HSE06 + SOC gives pyrargyrite (silver orthothioantimonite) a 900 K thermoelectric power (TEP) without doping of -14 uV/K. r2SCAN predicts that Zn2SnO4 (Cmmm) (at 300 K) has a median phonon mean free path for heat conduction of 54 nm, a median velocity of the phonons responsible for heat conduction of 3.2 km s⁻¹ and a median phonon lifetime (heat-carrying modes) of 16 ps. r²SCAN+rVV10 gives Rb2Hg2PdBr8 (C2/m, No. 12) a specific heat capacity at constant volume cV (T = 298 K) of 0.240 J g⁻¹ K⁻¹. r2SCAN gives BiCuW2O8 (P-1, No. 2) an electronic part of the relative permittivity (εel) of 6.02, an ε_ionic of 37.6, a refr. index of 2.45, a birefringence of 0.377, a sub-bandgap reflectance of 0.177 and an αel of 23.9 Å³ per formula unit. r2SCAN predicts that AgScW2O8 (C2/c, No. 15) (600 K) has a median velocity of phonons carrying heat along the best-conducting direction of 1.9 km s⁻¹ and a median relaxation time of heat-carrying phonons along the highest-κ direction of 3.3 ps. r2SCAN gives NASICON-type NTP an electron–LO-phonon coupling constant αe of 9.63, a Fröhlich α (holes) of 3.78, an Eb (hole polaron) of 362 meV, a polaron mass for holes of 5.2 m0 and an effective LO phonon energy ħω_LO of 91 meV. r²SCAN and r²SCAN+rVV10 gives Sr2SiTe2S2 (P21/m, No. 11) a static dielectric constant ε0 of 12.4. r2SCAN gives RuSi4P4 (P1) a specific heat capacity at room temperature of 0.537 J g⁻¹ K⁻¹.